Simulation summary

Q: What does HSE06 ΔSCF on r2SCAN geometries give for Ta on Hf's site next to a vacancy of Zr in HfZrO4 (space group Pc) (polar orthorhombic phase, Hf and Zr in alternate (001) planes, charge -3, atom: Ta with 7 O at 1.83 to 2.24 Å, part of the defect) (remark: such values missed their lab check, which had only other elements; the frozen core may make Ta's shifts 10 to 20% too large)?
A: The Ta 4f core-level binding energy shift relative to substitutional Ta on the Hf site in charge state +1 is -0.89 eV.